Calculated properties

When P substituting for Te in RhGeTe (Pbca) (1 in 8) is calculated with PET-OMAD-S (machine-learned potential), the substitution energy E_sub is 0.60 eV. When the Fe_Cu defect (site 3 of 3) in AlCu₄Ti₃ (Pmm2) (1/16 substitution) is calculated with r2SCAN+rVV10 (remark: doubtful: it includes the strain energy of another functional's geometry), the substitution energy E_sub is 0.54 eV. When the Cl_F defect in cesium hexafluoroiodate(V) (R3̄) (1/18 substitution) is calculated with HSE06, the substitution energy E_sub is 1.05 eV. We ran r2SCAN-L on the As_Al defect (11-fold site) in delta-Al₃Pd₂ (1/27 substitution) (remark: doubtful: it includes the strain energy of another functional's geometry) and found that its substitution energy E_sub is 1.30 eV.